* orthorhombic PtPd2Fe (#47), uniaxial [010] strain of +1.6%: DFT-PBE computed E_gap 0.00 eV
* tetragonal Zn3Pb3S2Se4 (#99): DFT-PBE volume per atom 24.9 A^3/atom
* hexagonal AgLiC12 (#191), in the LiZnC12 lattice: DFT (r2SCAN) (remark: doubtful: it relaxed to a cell whose proportions differ from the given one's by over 8%) N(E) within ~0.4 eV of EF 0.173 states/eV per atom
* NaLiSe2 (P-3m1): DFT (LDA) enthalpy of formation -0.84 eV per atom